Computed values

With r2SCAN+rVV10, we obtain for Cu3SbSe4 in I-42m a density of 5.84 g/cm³, a cohesive energy of 3.46 eV/atom and a states at Fermi level of 0.248 per eV per atom. Measurements on it find a density of 6 g/cm³ (298 K, pycnometric).

With r2SCAN meta-GGA, we obtain for Sc3CH3F8 in Cm a density of 2.39 g/cm³, an energy above competing phases of 47 meV/atom and a cohesive energy of 5.33 eV/atom.